{"formula": "dangling bond of C3≡Si• type near the SiO2/4H-SiC(11-20) interface", "case": "0.8 Å into the 4H-SiC from interface 2, total charge 0, reaction: Si-H → H in one of that atom's back bonds", "xc": "r²SCAN + transition-state theory with a kT/h prefactor", "remark": "one path at one site in one model; an end point may not be fully relaxed; the same calculation in HSE06 missed its lab check", "log10(kf/s⁻¹) with zero-point energy correction at 125 °C": -29.2, "log10(kf/s⁻¹) with zero-point energy correction at 400 °C": -11.8}
{"formula": "interfacial Si dangling bond with two Si and one O neighbours at SiO2 on Si0.75Ge0.25(001) coherently strained to Si", "case": "0.7 Å into the Si0.75Ge0.25 from interface 2, total charge 0, reaction: Si-H → bare Si + H in a nearby bond", "xc": "r²SCAN + transition-state theory with a kT/h prefactor", "remark": "one path at one site in one model; the same calculation in HSE06 missed its lab check", "log10(kf/s⁻¹) with zero-point energy correction at 125 °C": -22.4, "log10(kf/s⁻¹) with zero-point energy correction at 400 °C": -7.7, "decadic logarithm of the ZPVE-corrected rate constant of the reverse reaction in s⁻¹ at 125 °C": 4.0, "decadic logarithm of the ZPVE-corrected rate constant of the reverse reaction in s⁻¹ at 400 °C": 7.9}
{"formula": "intact Si–O bond near the amorphous SiO2/amorphous InGaZnO4 interface", "case": "0.4 Å into the amorphous InGaZnO4 from interface 1, total charge 0, reaction: Si-O + H2S → Si-SH + H-O", "xc": "HISS + transition-state theory with a kT/h prefactor", "remark": "one path at one site in one model; not checked against measurements", "log10(kf/s⁻¹) with zero-point energy correction at 125 °C": -35.7, "log10(kf/s⁻¹) with zero-point energy correction at 400 °C": -15.6, "decadic logarithm of the ZPVE-corrected rate constant of the reverse reaction in s⁻¹ at 125 °C": -16.0, "decadic logarithm of the ZPVE-corrected rate constant of the reverse reaction in s⁻¹ at 400 °C": -3.9}
{"formula": "three-coordinated Si dangling-bond site (all three neighbours Si) near the interface of HfO2/SiO2 on a Si(001) substrate", "case": "0.6 Å into the Si from interface 4, the lower (001) face of Si against SiO2, total charge 0, reaction: Si-H → H in one of that atom's back bonds", "xc": "r²SCAN + transition-state theory with a kT/h prefactor", "remark": "one path at one site in one model; the same calculation in HSE06 missed its lab check", "log10(kf/s⁻¹) with zero-point energy correction at 125 °C": -4.5, "log10(kf/s⁻¹) with zero-point energy correction at 400 °C": 2.9, "decadic logarithm of the ZPVE-corrected rate constant of the reverse reaction in s⁻¹ at 125 °C": 10.8, "decadic logarithm of the ZPVE-corrected rate constant of the reverse reaction in s⁻¹ at 400 °C": 11.9}
{"formula": "a regular Si-Si bond near the interface of SiO2 on Si(001)", "case": "0.2 Å into the amorphous SiO2 from interface 2, total charge 0, reaction: Si-Si + H2O → Si-OH + H-Si", "xc": "HSE06 + transition-state theory with a kT/h prefactor", "remark": "one path at one site in one model; the bonds that change differ from those named; an end point may not be fully relaxed; not checked against measurements", "log10(kf/s⁻¹) with zero-point energy correction at 125 °C": -14.8, "log10(kf/s⁻¹) with zero-point energy correction at 400 °C": -3.3, "decadic logarithm of the ZPVE-corrected rate constant of the reverse reaction in s⁻¹ at 125 °C": -10.3, "decadic logarithm of the ZPVE-corrected rate constant of the reverse reaction in s⁻¹ at 400 °C": -0.6}
{"formula": "Si• with Ge, O and Si back bonds near the interface of HfO2/SiO2 on Si0.75Ge0.25(001) coherently strained to Si", "case": "0.6 Å into the Si0.75Ge0.25 from interface 1, the upper (001) face of Si0.75Ge0.25 against SiO2, total charge 0, reaction: Si• + H2S → Si-SH + H", "xc": "r²SCAN+rVV10 + transition-state theory with a kT/h prefactor", "remark": "one path at one site in one model; the released atom ends up bonded, not free; more than one step, with one saddle converged; not checked against measurements", "log10(kf/s⁻¹) with zero-point energy correction at 125 °C": 8.8, "log10(kf/s⁻¹) with zero-point energy correction at 400 °C": 10.7, "decadic logarithm of the ZPVE-corrected rate constant of the reverse reaction in s⁻¹ at 125 °C": 7.9, "decadic logarithm of the ZPVE-corrected rate constant of the reverse reaction in s⁻¹ at 400 °C": 10.2}
{"formula": "regular Si-N bond near the interface of Si3N4 on the polar faces of GaN", "case": "1.1 Å into the amorphous Si3N4 from interface 2, the N face, (000-1), of GaN against Si3N4, total charge 0, reaction: Si-N + H2O → Si-OH + H-N", "xc": "HSE06 + transition-state theory with a kT/h prefactor", "remark": "one path at one site in one model; the bonds that change differ from those named; an end point may not be fully relaxed; may include a change elsewhere in the stack; a higher saddle may be missing; more than one step, with one saddle converged; not checked against measurements", "log10(kf/s⁻¹) with zero-point energy correction at 125 °C": -7.0, "log10(kf/s⁻¹) with zero-point energy correction at 400 °C": 1.3}
{"formula": "a Si dangling bond (backed by three Si) near the interface of HfO2 on Si(001)", "case": "0.7 Å into the Si from interface 2, the lower (001) face of Si against HfO2, total charge 0, reaction: Si• + H2O → Si-OH + H", "xc": "HISS + transition-state theory with a kT/h prefactor", "remark": "one path at one site in one model; the molecule starts bonded to another atom; the released atom ends up bonded, not free; an end point may not be fully relaxed; more than one step, with one saddle converged; not checked against measurements", "log10(kf/s⁻¹) with zero-point energy correction at 125 °C": 8.5, "log10(kf/s⁻¹) with zero-point energy correction at 400 °C": 10.5}